1. solid Ba(C5Me5)2(C4H13N3) (C4H13N3 has SMILES NCCNCCN), molecular crystal, space group C2/c, 4 formula units per primitive cell, an ordered model of a disordered crystal: PBE0-D4//rev-vdW-DF2 (remark: the same calculation in rev-vdW-DF2 missed its lab check on differences between like compounds; melting and decomposition are ignored; this method overstates metal-organics' vapor pressures, on average over tenfold; a very soft mode may overstate the entropy and pressure) log10 of the 25 °C saturation vapor pressure in Pa -6.9, log10 of the 225 °C saturation vapor pressure in Pa 3.1, log10 of the 275 °C saturation vapor pressure in Pa 4.4, log10 of the 325 °C saturation vapor pressure in Pa 5.5, T_sub at a vapor pressure of 1 Torr 468 K